DFT results

Within r²SCAN, the Be(B)–Al(B) center in h-boron nitride (space group P63/mmc) (at the experimental lattice parameters, charge state -1) (remark: such values missed their lab check) is found to have an initial-state ΔBE(N 1s) vs. defect-free crystal (single atom at r = 0.7 Å from defect center) of -1.87 eV, an initial-state ΔBE(N 1s) vs. defect-free crystal (single atom at r = 2.3 Å from defect center) of -2.17 eV, an initial-state ΔBE(N 1s) vs. defect-free crystal (single atom at r = 2.5 Å from defect center) of -1.95 eV, an initial-state ΔBE(N 1s) vs. defect-free crystal (single atom at r = 2.6 Å from defect center) of -2.32 eV, an initial-state N 1s core-level binding-energy shift relative to the perfect crystal (single atom 2.7 Å from the defect center, lower value of the 2 inequivalent sites at that distance) of -1.77 eV and a N 1s BE shift vs. defect-free bulk in the initial-state approximation (single atom 2.7 Å from the defect centre, higher-valued of 2 environments at this distance) of 0.02 eV.

The Si(Ga)–Sc(Ga) center in hexagonal gallium nitride (in the q = +1 charge state) was studied in r²SCAN (remark: such values missed their lab check), where its N 1s BE shift vs. defect-free bulk in the initial-state approximation (single atom 3.5 Å from the defect centre, higher-valued of 2 environments at this distance) equals 0.50 eV.